{"compound": "MgHfO₃ (magnesium hafnate)", "space_group": "R3c, no. 161", "system": "neutral missing O atom, 40-atom cell, μ_i = μ_i(pure element)", "method": "revTPSS", "remark": "doubtful: it includes the strain energy of another functional's geometry", "defect formation energy [eV]": 6.83}
{"compound": "(100) rutile germania surface", "space_group": "P4₂/mnm, no. 136", "system": "11.2 Å thick film", "method": "LDA", "ionization energy [eV]": 8.57}
{"compound": "RuCoAl₂", "space_group": "P2₁, no. 4", "method": "LDA", "ΔH_f [eV per atom]": -0.45}
{"compound": "Mo₃S₅Se", "space_group": "Cm, no. 8", "method": "LDA", "remark": "doubtful: it includes the strain energy of another functional's geometry", "ΔH_f [eV per atom]": -1.08}
{"compound": "(11-20) ordered KCl₀.₅Br₀.₅ surface", "space_group": "R-3m, no. 166", "system": "8.8 Å thick film", "method": "LDA", "ionization energy [eV]": 5.88}
{"compound": "In₂GaTe₃", "space_group": "Immm, no. 71", "system": "neutral antisite Te on the In sublattice, supercell size: 30 atoms", "method": "GGA-PBE", "density of states N(E) averaged over approximately E_F ± 0.4 eV [states/eV per atom]": 0.429}
{"compound": "CsCl-type ruthenium monosilicide", "space_group": "Pm-3m, no. 221", "method": "LDA", "remark": "doubtful", "density of states N(E) averaged over approximately E_F ± 0.2 eV [states/eV per atom]": 0.140}
{"compound": "Al2NP", "space_group": "R3m", "method": "PET-OMAD-S (machine-learned potential)", "elastic modulus C44 [GPa]": 53.33}